Simulation summary

- AlInAs2 (Amm2, orthorhombic), on the lattice of InAlSb2: r2SCAN ⟨dNN⟩ 2.669 Å, As-site bond length averaged over the 5 nearest neighbours 2.844 Å
- CaCu5-type Ni5La, +3% biaxial strain in the (11-20) plane: PBEsol out-of-plane strain ε⊥ for the (11-20) orientation -2.740 %
- ZnSnN2 (R3m): PBE formation energy from the elements 0.2 eV atom⁻¹
- WTiO5 (I4mm, tetragonal): PBEsol formation energy from the elements -2.4 eV atom⁻¹
- B2 CoAl (Pm-3m): PBEsol net magnetic moment μ 0.0 μB per atom
- AlIn5P6 (P-4m2, tetragonal): PBEsol (remark: doubtful) static dielectric constant κ 14
- ZrSnSr2O6 (Pmm2, orthorhombic): rigid-ion Morse (force field) (remark: doubtful) V/N 14 Å3/atom
- W2S3Se (P3m1, trigonal): revTPSS (remark: doubtful: it includes the strain energy of another functional's geometry) formation energy from the elements -0.7 eV atom⁻¹
- CoTiAl2 (P4/mmm): PET-OMat-S (machine-learned potential) (remark: without LO-TO splitting) highest Γ-point phonon frequency 340 cm-1
- Mo3WS2Se6 (Cm, monoclinic): r2SCAN+D3(BJ) computed band gap Eg 0.9 eV
- Sr3NCl3 (Pm-3m, cubic): r2SCAN directional harmonic mean hole mass ⟨1/mh*⟩⁻¹ 0.594 mₑ
- SnPt2TeS2Se3, sheet: PBE (remark: doubtful) electron affinity 4.7 eV
- Mn2IrPd (P4/mmm): optB86b-vdW (remark: doubtful) density of electronic states g(E) within roughly 0.4 eV on either side of the Fermi level 1.018 states/eV per atom
- AlInCu2O4 (P-3m1, trigonal), +2% biaxial strain in the (10-10) plane, other dimensions held: PET-OMAD-S+D3(BJ) (machine-learned potential) energy relative to the unstrained structure 12.10 meV atom⁻¹, average in-plane stress (tensile positive) 8.059 GPa
- LaSbTe3 (P21/m): PBE V/N 34 Å3/atom
- zinc-blende BeS, -3% uniaxial strain along [001]: PBE crystallographic density Dx 2.382 g cm⁻³, ⟨dNN⟩ 2.104 Å, shortest Be nearest-neighbour distance 2.104 Å, d_max from Be to its first coordination shell 2.104 Å, mean lateral strain ε_lat 0.889 % [measured: unstrained BeS (ZnS type, F-43m): density = 2.36 g/cm³]